Calculated properties

Within r²SCAN+rVV10, YPu2Br6 (space group C2/m) is found to have a site moments (Y) of -0.08 μB and a site moments (Pu) of 5.35 μB.
Within DFT-r2SCAN, Ra2Am(BO3)2 (space group C2/m) is found to have a site moments (Am) of 6.17 μB.
Within DFT-r2SCAN, ordered Rb0.5K1.5O3 (space group R-3c) is found to have a site moments (O) of 0.23 μB.
La2MnSbO7 (space group Imma) was studied in r²SCAN+U, where its site moments (Mn) equals 3.50 μB.